Formula; Space group; Method; Remark; Enthalpy of mixing ΔH_mix from the I4/mmm end members Ti2V2Cu and Ti2V2Cr [meV/atom]
Ti6V6Cr2Cu; Fmmm; PBEsol; doubtful: the cell and its end members may not have kept one structure; 6.046